Simulation summary

aqueous-phase [Au(C₃H₄N₂)(H₂O)]+, linear, singlet, ligand bound by 1 ring N, protonated at ring N; ligand, in any protonation state: pyrazole / B3LYP-D4/C-PCM with no outer waters / highest normal-mode frequency (harmonic) 3778 cm-1
[B(C₂O₄)(OH)(H₂O)] in water, tetrahedral, singlet, ligand bound by 2 carboxyl O; ligand, in any protonation state: oxalate / B3LYP-D4/C-PCM with no outer waters / highest normal-mode frequency (harmonic) 3811 cm-1
aqueous [Ru(H2PO4)(H2O)5]²⁺, octahedral, doublet, ligand bound by 1 phosphoryl O, protonated at phosphoryl O ×2; ligand, in any protonation state: phosphate / B3LYP-D4/C-PCM with no outer waters / highest normal-mode frequency (harmonic) 3778 cm-1
aqueous [In(HCO3)(OH)(H2O)4]⁺, octahedral, singlet, ligand bound by 1 O, protonated at O; ligand, in any protonation state: carbonate / B3LYP-D4/C-PCM with no outer waters / highest normal-mode frequency (harmonic) 3808 cm-1
[Cu(C₂H₈N₂)(OH)] in water, distorted T-shaped, singlet, ligand bound by 2 amine N; ligand, in any protonation state: ethylenediamine / B3LYP-D4/C-PCM with no outer waters / highest normal-mode frequency (harmonic) 3813 cm-1
aqueous-phase [Ni(C₉H₆NO)(H₂O)₄]+, octahedral, triplet, ligand bound by 1 phenolic O and 1 ring N; ligand, in any protonation state: 8-hydroxyquinolinate / B3LYP-D4/C-PCM with no outer waters / highest normal-mode frequency (harmonic) 3828 cm-1
[Fe(C₂H₈N₂)(H₂O)₄]2+ (solvent: water), octahedral, quintet, ligand bound by 2 amine N; ligand, in any protonation state: ethylenediamine / B3LYP-D4/C-PCM with no outer waters / highest normal-mode frequency (harmonic) 3835 cm-1
[B(C₃H₃O₄)(OH)₂(H₂O)] in water, tetrahedral, singlet, ligand bound by 1 carboxyl O, protonated at carboxyl O; ligand, in any protonation state: malonate / B3LYP-D4/C-PCM with no outer waters / highest normal-mode frequency (harmonic) 3824 cm-1
[Mn(C₆H₄O₂)(H₂O)₄] in water, octahedral, sextet, ligand bound by 2 phenolic O; ligand, in any protonation state: catecholate / B3LYP-D4/C-PCM with no outer waters / highest normal-mode frequency (harmonic) 3839 cm-1
[Ga(C₂H₇NO)(H₂O)₄]³⁺(aq), octahedral, singlet, ligand bound by 1 alcohol OH and 1 amine N, protonated at coordinated alcohol O; ligand, in any protonation state: ethanolamine / B3LYP-D4/C-PCM with no outer waters / highest normal-mode frequency (harmonic) 3784 cm-1
aqueous-phase [Sn(C₂H₄NO₂)(H₂O)₂]+, distorted seesaw, singlet, ligand bound by 1 amine N and 1 carboxyl O; ligand, in any protonation state: glycinate / B3LYP-D4/C-PCM with no outer waters / highest normal-mode frequency (harmonic) 3828 cm-1
C₃H₇NO₂ in aqueous solution, singlet, protonated at amine N; ligand, in any protonation state: β-alaninate / B3LYP-D4/C-PCM with no outer waters / highest normal-mode frequency (harmonic) 3517 cm-1